[r2SCAN, with a core hole] lithium tin sulfide LiSn₂S₄ [Fd3̄m], element: Sn: site-averaged tin 3d5/2 XPS binding energy calculated with a core hole = 485.62 eV, ΔEB of Sn 3d5/2 (max − min over sites) = 0.00 eV